Calculated properties

| formula | case | method | remark | in-plane IR intensity per cell (x + y) [km/mol] |
|---|---|---|---|---|
| amorphous SiO2 surface with 2.1 trimethylsiloxy and 2.1 OH groups per nm² | band of the rock of CH3 bonded to Si (the 3rd highest in wavenumber of 3 such; 4 modes per cell), cell area 1.5 nm² | DFT-PBEsol | not checked against measurements; one small patch, and a learned potential made the glass; rough, from few k-points | 8.7 |